Simulation summary

Q: What does PET-OMAD-S (machine-learned potential) give for ordered Hg0.5Zn0.5Te (P3m1)?
A: The E_f is -0.25 eV atom⁻¹.

Q: What does PBEsol give for Zr2SSeTe2 (R3m) (remark: doubtful: it includes the strain energy of another functional's geometry)?
A: The E_f is -1.05 eV atom⁻¹.

Task: estimate the PET-MAD-S 1.6 (machine-learned potential) result for NaLi3TiS4 (P-43m).
Answer: E_f -1.53 eV atom⁻¹

Task: estimate the TM result for ordered Hf0.5Zr0.5Co2 (F-43m).
Answer: E_f -0.32 eV atom⁻¹

Q: What does HSE06 give for Rb2ZrClI3Br2 (Cm)?
A: The E_f is -1.70 eV atom⁻¹.

Q: What does SCAN+rVV10 give for CsLiZrF6 (P312)?
A: The E_f is -3.70 eV atom⁻¹.

Q: What does MACE-MPA-0 (machine-learned potential) give for SrO4 (C2/c) (remark: doubtful: it relaxed to a cell whose proportions differ from the given one's by over 8%)?
A: The E_f is -1.30 eV atom⁻¹.

Task: estimate the r2SCAN result for InTl2 (I4/mmm).
Answer: E_f 0.01 eV atom⁻¹

Task: estimate the HSE06 result for YPd2Al (P63/mmc) (remark: doubtful: it includes the strain energy of another functional's geometry).
Answer: E_f -1.10 eV atom⁻¹

Task: estimate the PET-OMat-S+D3(BJ) (machine-learned potential) result for CuIn3P2Te2 (P-4m2).
Answer: E_f -0.18 eV atom⁻¹

Task: estimate the SCAN result for ordered TiIn0.5Al0.5 (I-4m2).
Answer: E_f -0.32 eV atom⁻¹

Q: What does r2SCAN give for Y2NiZn (P4/mmm)?
A: The E_f is -0.37 eV atom⁻¹.

Q: What does MACE-MPA-0 (machine-learned potential) give for cubic NbCo2Sn?
A: The E_f is -0.13 eV atom⁻¹.

Task: estimate the PET-OMAD-S (machine-learned potential) result for GaBNP (P3m1).
Answer: E_f -0.17 eV atom⁻¹

Task: estimate the r2SCAN+SOC result for TiVC (Cmmm) (remark: doubtful: it includes the strain energy of another functional's geometry).
Answer: E_f -0.69 eV atom⁻¹

Q: What does r2SCAN give for BaMgBO3F (P-6)?
A: The E_f is -3.21 eV atom⁻¹.